| compound | space group | system | functional | remark | result |
|---|---|---|---|---|---|
| tetragonal Ti2Pt9Ge | P4/mmm | neutral Pt vacancy (VPt) (site 3 of 4), 24-atom cell, from the pure elements | LDA | doubtful: it includes the strain energy of another functional's geometry | defect formation energy 2.34 eV |
| YOs3B2 | P6/mmm | neutral Y vacancy, 36-atom cell, from the pure elements | HSE06 | doubtful: it includes the strain energy of another functional's geometry | defect formation energy 5.14 eV |
| monoclinic InSb3Se6 (010) surface | P2_1/m | 4.1 Å film | r2SCAN | - | ionization potential 5.23 eV |
| monoclinic W2Mo3S6Se4 | Cm | atomically thin sheet, 1 layer | HSE06+D3(BJ) | - | computed smallest direct gap 2.059 eV; hole mass (harmonic mean over directions) 0.459 m_e |